Calculated properties

Crystal; Symmetry; Case; Theory; Remark; Result
non-crystalline In–Ga–Zn oxide with [In]:[Ga]:[Zn] = 1:1:2; -; "O atom (bonded to 1 In, 2 Ga and 1 Zn; 3.49 Å from the defect) at interstitial H (charge -1; as H on metal; nearest metals Ga at 1.7 Å, Zn at 1.8 Å, Zn at 2.3 Å, Ga at 2.4 Å and Ga at 3.5 Å)"; r²SCAN; "not checked against measurements; a learned potential made the glass; usually not the lowest form at this charge; without the cell's charged background, about 0.2 eV higher per unit of positive charge; with the core hole its sign may differ"; "O 1s binding energy shift in the initial-state approximation, relative to the O mean in the pristine film 0.08 eV; O 1s binding energy shift without final-state effects, relative to the same atom in the absence of the defect -0.06 eV"
C-type Sc2O3; -; vacancy on the Sc sublattice, scandium site having 6 oxygen neighbours, mean distance 2.12 Å, excess of spin-up over spin-down worth 0 μB at charge -1 and 1 μB at charge -2, charge -2 relaxed to a metastable form; HISS + one-dimensional multiphonon theory with HSE06 coupling; "one charge is never the lowest (negative U); a lower electronic state was found; the carrier changes its orbital on the way; one vibration describes it poorly; other routes probably dominate; such values missed their lab check badly, and real capture can be far faster"; direct nonradiative multiphonon hole capture cross section at room temperature, initial charge state -2 8e-21 cm²
cadmium selenide CdSe; F-43m, No. 216; shear plane (111), shear direction [1-10], remaining stresses zero; r²SCAN; not checked against measurements; engineering shear strain γ_m corresponding to the stress maximum 35 %
SnS-type Janus monolayer Pb2SeTe having Pb–Se atoms on the top face and Pb–Te atoms on the bottom face; -; whole-layer polarization reversal at constant lattice, s the path length counting all atoms; r2SCAN+rVV10; not checked against measurements; "polar shift of the metal sublattice along the armchair (AC) direction at s = 0.46 Å -0.11 Å; polar shift of the metal sublattice along the armchair (AC) direction at s = 0.52 Å -0.14 Å; polar shift of the metal sublattice along the armchair (AC) direction at s = 0.6 Å -0.17 Å"
β-Si3N4(0001) surface with 6.0 NH2/nm² and 6.0 NH/nm²; -; reaction N-H* + SiMe4 → N-SiMe3* + CH4 (first ligand exchange), 1.50 nm² surface cell; HSE06-D3(BJ)//r2SCAN+rVV10 with a ωB97M-V cluster correction; not checked against measurements; "ΔE_ads of the pre-reaction complex (negative when bound) -0.46 eV; energy of reaction ΔE_r (reactants and products both separated) -1.08 eV; net energy change for adsorption plus surface reaction, starting from separated reactants and excluding product desorption -1.22 eV; energy of desorption of the volatile reaction product 0.15 eV"
Cl-terminated Si0.5Ge0.5(100)-(2×1) (one Cl per dimer atom); -; "surface Si atom (bonded to Si and 2 Ge, and to O of the adsorbate; 2.7 Å below the adsorbate-free surface's top heavy atom) beside intact adsorbed O2, adsorbed at an areal density of 0.82/nm²"; r2SCAN on r2SCAN+rVV10 geometries; "one random arrangement of the alloy; at best metastable, as a reacted form is lower; a bond of the surface opens"; "ground-state QTAIM charge of Si 1.04 e; Bader charge on Si in the core-hole state, including the charge of the hole 0.03 e"
monoclinic ZrO2; -; Fe at an interstitial site, orientation-averaged, defect charge +3, spin moment 3 μ_B, concentration 1·10²⁰ cm⁻³, neglecting scattering by free electrons and holes; PBEsol (partly with r2SCAN force constants) + T-matrix and Boltzmann transport; "the same calculation in r2SCAN missed its lab check on dopants that give free carriers; the defect's scattering is probably a little low; leaves out scattering by the defect's spin or reorientation; the host's anharmonic force constants fit less well than usual"; "phonon thermal conductivity at room temperature with mean free paths limited to 20 nm by boundary scattering 4.38 W m-1 K-1; phonon thermal conductivity at room temperature with mean free paths limited to 100 nm by boundary scattering 6.17 W m-1 K-1; phonon thermal conductivity at room temperature with mean free paths limited to 1000 nm by boundary scattering 8.01 W m-1 K-1"
the reaction Co(acac)3* → Co(acac)2* + acac* on Si-terminated CoSi2(111) precovered with 6.1 H per nm²; -; 1.49 nm² cell, acac: acetylacetonate; RPBE//rev-vdW-DF2; "DFT didn't follow the whole path; the reactant is unbound in this method, so this means little"; activation energy (E_a) relative to the adsorbed reactant state 0.24 eV
oxygen vacancy (V_O) close to the interface between amorphous HfO2 and amorphous In2O3; -; 3-coordinated site (all In) in amorphous In2O3, 3.7 Å away from interface 1; HSE; one site in one model; "total spin magnetization in charge state +1 1 μ_B; shortest In···In separation across the vacancy, charge state +1 3.63 Å; maximum Hirshfeld spin moment on a single atom (In), charge state +1 0.41 μ_B"
3C-SiC; -; vacancy on the C sublattice, net spin moment: 0 μB for charge +2, 1 μB for charge +1; DD-r2SCAN + one-dimensional multiphonon theory with HSE06 coupling; such values missed their lab check badly, and real capture can be far faster; direct nonradiative multiphonon hole capture cross section at room temperature, initial charge state +1 1.9e-22 cm²
cyclo[CH2CH2CH2CH2CH2] adsorbed on Si-terminated Mo5Si3(110); -; -; RPBE//rev-vdW-DF2; the same calculation in rev-vdW-DF2 missed its lab check; "ΔE_ads (negative for stable adsorption) 0.26 eV; formation energy relative to CH4(g) and H2(g) 4.36 eV"
bare Ga2O3(010) in its β phase; -; ordered monolayer of the carboxylic acid C7H6O2 (R-COOH → RCOO* + H*, R = phenyl, H* on a surface anion), molecular coverage 1.46 nm⁻², 1 per periodic cell; BEEF-vdW on rev-vdW-DF2 geometries; "this kind of calculation missed its lab check; such changes were mostly too negative"; Φ_coated − Φ_uncoated (step in E_vac at zero band bending) -1.46 eV
Ru(0001), with a quarter layer of O in hcp hollows (2×2); -; "C atom (in CH3; bonded to 3 H, and to Ru of the surface) of reacted ZnMe2 (split into CH3Zn (on Ru) and CH3 (on Ru)), coverage 0.99 per nm²"; r2SCAN+rVV10; other products may be lower; "d_C-H 1.09 Å; length of the C-Ru bond to the substrate 2.13 Å; height along the surface normal, measured from the adsorbate-free slab's topmost heavy atom 0.9 Å"
H3PO4-promoted aqueous hydrolysis of the Si-Si bond of SiH(SiH3)F-SiH3 (Si cluster model); -; plus 3 explicit H2O, etchant conc. 1 M, proceeding associatively; PBE0-D3(BJ)/SMD//B3LYP-D4; "this method missed its lab check; the change with temperature is unreliable"; "log10 of the pseudo-first-order Eyring rate constant per bond in s⁻¹ at 80 °C and 1 mol/L etchant -3.9; log10 of the pseudo-first-order Eyring rate constant per bond in s⁻¹ at 160 °C and 1 mol/L etchant -2.6"
hydroxylated α-Al2O3(0001), with 15.3 bridging OH per nm²; -; "reaction O-SiH2(NEt2)* + H2O → O-SiH2(OH)* + HNEt2 (co-reactant's ligand exchange; following O-H* + SiH2(NEt2)2 → O-SiH2(NEt2)* + HNEt2; the grafted Si is bonded to one O of the surface), 1.37 nm² cell"; r2SCAN+rVV10; "this method missed its lab check on barriers; a higher saddle may lie on the way"; "energy barrier relative to the adsorbed reactants 1.82 eV; barrier height measured from the separated reactants 1.13 eV; reverse barrier height measured from the adsorbed product state 2.12 eV"
germanium dangling bond with three germanium neighbors after chlorine addition, close to the interface of GeO2 with Ge(001); -; in the germanium, 0.8 Å away from interface 1; HSE; "one site in one model; the site was built around H, so may be tight; a lower structure may be missing; not checked against measurements"; "defect passivation energy with chemical potentials set by Cl2 molecules (Fermi energy at Ge midgap, negative if exothermic) -1.16 eV; passivation energy with HCl, releasing 1/2 H2 (negative if exothermic, Fermi level at Ge midgap) -0.18 eV"